Mg$_{3}$SnSe$_{4}$ (I$\bar{4}$2m, tetragonal) was studied in r²SCAN+rVV10, where its energy above the convex hull equals 151 meV atom⁻¹, its crystal binding energy relative to isolated atoms equals 3.54 eV per atom, its calculated density equals 3.68 g/cc and its formation energy E$_{f}$ calculated with spin–orbit coupling (SOC) equals -1.070 eV per atom.
Within r2SCAN, Y$_{2}$NiIr$_{4}$Ge$_{3}$ (P$\bar{4}$m2, tetragonal) is found to have a G of 53.1 GPa, an elastic modulus of 145 GPa, a transverse contraction ratio of 0.37, a calculated density of 11.7 g/cc, a bulk modulus (K) of 179 GPa and a universal anisotropy index A^U of 0.16.
Within r2SCAN, FeNiGaAl (Pmmm, orthorhombic) is found to have a maximum sphere-projected spin moment of 2.04 μ_B.
Na2Rh2SnO6 (C2/m) was studied in r²SCAN shifted to the HSE06 gap, where its n$_{∞}$ equals 2.10, its optical permittivity ε$_{opt}$ equals 4.39, its 589 nm refractive index equals 2.16, its Δn (long-wavelength limit) equals 0.284, its birefringence (λ = 589 nm) equals 0.323 and its Abbe coefficient equals 22.
Within r²SCAN+rVV10, NiCo$_{2}$Nb$_{4}$Se$_{12}$ (C2/m, monoclinic) is found to have an atomic volume of 21.0 A^3/atom.
Within r2SCAN, NaAsTeO6 (P-31c) is found to have an ab-plane hole mass of 10 m0 and a hole mass parallel to the c-axis of 5.1 m0.
Within r2SCAN, EuLuPd$_{2}$ (P4/mmm, tetragonal) is found to have a Eu 5d PDOS at E$_{F}$ (states/eV/Eu atom) of 0.51, a Eu 4f PDOS at E$_{F}$ (states/eV/Eu atom) of 0.55, a Lu 5d PDOS at E$_{F}$ (states/eV/Lu atom) of 0.53, a Lu 4f PDOS at E$_{F}$ (states/eV/Lu atom) of 0.001 and a Pd 4d PDOS at E$_{F}$ (states/eV/Pd atom) of 0.11.
C20H22CuO4 (P-1) was studied in r²SCAN+rVV10, where its average net Bader charge per Cu atom equals 1.19 e, its average net Bader charge per H atom equals 0.03 e, its average net Bader charge per C atom equals 0.14 e and its average net Bader charge per O atom equals -1.17 e.
Sc$_{6}$RuGe$_{2}$ (P$\bar{6}$2m, hexagonal) was studied in r2SCAN, where its plasma frequency ω$_{p}$ equals 1.67 eV, its root-mean-square Fermi velocity equals 2.01 ×10⁵ m/s, its ρλ equals 39.8 ×10⁻¹⁶ Ω m², its smallest principal plasma frequency equals 1.37 eV, its Drude plasma energy (maximum over directions) equals 2.15 eV and its resistivity–mean free path product along the best axis equals 26.0 ×10⁻¹⁶ Ω m².
Within r2SCAN, Ti6GaAs2 (P-62m) is found to have an ε$_{2}$^inter(0.5 eV) of 45, an ε$_{2}$^inter(0.75 eV) of 40, an ε$_{2}$^inter(1 eV) of 37, an ε$_{2}$^inter(1.25 eV) of 39, an ε$_{2}$^inter(1.5 eV) of 35 and an ε$_{2}$^inter(2 eV) of 16.
Within r²SCAN+rVV10, SrIn$_{8}$Bi$_{6}$ (R$\bar{3}$, rhombohedral) is found to have a mean Bader atomic volume of strontium of 21.7 Å3, a mean Bader atomic volume of indium of 29.6 Å3 and a mean Bader atomic volume of bismuth of 38.5 Å3.
Within r²SCAN+rVV10, AuSeO4 (P-1) is found to have a density of states effective mass of holes of 9.2 m0, an effective density of states for holes at room temperature of 7.1e+20 cm^-3 and a valence-band separation E$_{v1}$ − E$_{v2}$ of 0.76 eV.
Li$_{6}$HgI$_{8}$ (Fm$\bar{3}$m, cubic) was studied in r²SCAN + SOC, where its spin splitting ΔE$_{VB}$ equals 0.00 meV, its k-linear spin-splitting coefficient of the valence band equals 0.00 eV Å, its conduction-electron spin splitting equals 0.00 meV and its linear spin-splitting coefficient of the conduction band equals 0.00 eV Å.
LaNiIr$_{2}$Al$_{4}$ (R$\bar{3}$m, rhombohedral) was studied in r2SCAN, where its ΔE$_{f}$ equals -0.83 eV per atom.
SrHoCuS$_{3}$ (Cmcm, orthorhombic) was studied in r2SCAN (remark: 4f levels left out), where its energy above the convex hull equals 0.0 meV atom⁻¹ and its calculated density equals 5.29 g/cc.
Within r2SCAN, VFe$_{4}$Rh (Cmmm, orthorhombic) is found to have an ε$_{2}$^inter(3 eV) of 25 and an ε$_{2}$^inter(5 eV) of 6.7.
Within r2SCAN, Cs$_{2}$NbF$_{6}$ (C2/m, monoclinic) is found to have an effective density of states for holes at room temperature of 1.9e+21 cm^-3.
Within r2SCAN, FrLa(CO$_{3}$)$_{2}$ (C2/c, monoclinic) is found to have a conduction-band effective mass of 2.50 m0.
Within r2SCAN, Zr$_{2}$PS (R3m, rhombohedral) is found to have a shortest Zr–P distance of 2.56 angstrom and a shortest Zr–S distance of 2.70 angstrom.
SrScZn$_{4}$ (P6/mmm, hexagonal) was studied in r2SCAN, where its plasma frequency ω$_{p}$ equals 3.99 eV, its root-mean-square Fermi velocity equals 5.35 ×10⁵ m/s, its ρλ equals 17.9 ×10⁻¹⁶ Ω m², its smallest principal plasma frequency equals 2.52 eV, its Drude plasma energy (maximum over directions) equals 4.55 eV and its resistivity–mean free path product along the best axis equals 14.4 ×10⁻¹⁶ Ω m².
Within r2SCAN, In$_{15}$Bi (P$\bar{6}$m2, hexagonal) is found to have a real part of the dielectric function at 633 nm of -44 and an imaginary permittivity ε″ at 633 nm of 15.
SrPtZn2Sn (Imm2) was studied in r2SCAN (remark: metallic, and in good metals electrons carry most of the heat), where its B/G equals 2.78, its longitudinal sound velocity v$_{L}$ equals 3.48 km/s, its transverse speed of sound equals 1.71 km/s, its v$_{m}$ equals 1.93 km/s, its θ$_{D}$ equals 205 K and its minimum lattice thermal conductivity κ$_{min}$ equals 0.49 W m⁻¹ K⁻¹.
NH$_{4}$Eu(SO$_{4}$)$_{2}$ (P2$_{1}$/c, monoclinic) was studied in r²SCAN+rVV10, where its hole mass m$_{h}$ along the layers equals 12 m0, its density of states effective mass of holes equals 8.3 m0, its effective density of states for holes at room temperature equals 6e+20 cm^-3, its E(VB) − E(VB−1) in the spin channel of the valence-band maximum equals 0.00 eV and its magnitude of the VBM offset between spin channels equals 0.08 eV.
SrAg$_{9}$Zn$_{3}$ (C2/m, monoclinic) was studied in r2SCAN, where its ρλ along the worst axis equals 13.8 ×10⁻¹⁶ Ω m².
Sc6GeP2Te3 (C2/m) was studied in r2SCAN, where its 450 nm reflectance equals 35 %, its 550 nm reflectance equals 35 %, its 633 nm reflectance equals 39 % and its 650 nm reflectance equals 40 %.
C$_{2}$H$_{14}$CuF$_{8}$N$_{2}$O$_{4}$V$_{2}$ (P$\bar{1}$, triclinic) was studied in r²SCAN+U+rVV10, where its C$_{45}$ equals 5.2 GPa, its C$_{46}$ equals -1.8 GPa and its C$_{56}$ equals -0.6 GPa.
USn$_{2}$F$_{8}$ (C2/m, monoclinic) was studied in HSE06, where its computed direct band gap equals 3.54 eV.
BiSbCl (C2/m, monoclinic) was studied in r²SCAN shifted to the HSE06 gap + SOC, where its n$_{∞}$ equals 4.01, its optical permittivity ε$_{opt}$ equals 16.0, its 589 nm refractive index equals 4.01, its Δn (long-wavelength limit) equals 0.958, its birefringence (λ = 589 nm) equals 0.573 and its direct-transition absorption onset at α = 1 × 10⁴ cm⁻¹ equals 0.66 eV.
Within HSE06, Cs$_{2}$RbNpBr$_{6}$ (P2$_{1}$/c, monoclinic) is found to have a computed band gap of 3.81 eV.
Cs$_{2}$Gd$_{2}$TeS$_{3}$ (P3m1, trigonal) was studied in r²SCAN+rVV10, where its computed band gap equals 1.29 eV.
LaPtAl4Ge2 (R-3m) was studied in r2SCAN (remark: metallic, and in good metals electrons carry most of the heat), where its B/G equals 1.68, its longitudinal sound velocity v$_{L}$ equals 5.28 km/s, its transverse speed of sound equals 3.04 km/s, its v$_{m}$ equals 3.38 km/s, its θ$_{D}$ equals 368 K and its minimum lattice thermal conductivity κ$_{min}$ equals 0.85 W m⁻¹ K⁻¹.
La$_{7}$Co$_{2}$Sn$_{3}$ (Cmmm, orthorhombic) was studied in r2SCAN, where its 450 nm reflectance equals 50 %, its 550 nm reflectance equals 52 %, its 633 nm reflectance equals 52 % and its 650 nm reflectance equals 52 %.